Simulation summary

Task: estimate the r2SCAN result for RhNi3Fe2 [#65].
Answer: incompressibility 205 GPa